When PbSnSSe (space group Amm2) (uniaxial [100] strain of -2%) is calculated with rev-vdW-DF2, the volume is 26.3 Å³ per atom.
When Co2GaSn (space group P4/mmm) is calculated with SevenNet-l3i5 (machine-learned potential) (remark: doubtful: it relaxed to a cell whose proportions differ from the given one's by over 8%; without LO-TO splitting), the ω$_{max}$(Γ) is 220 cm-1.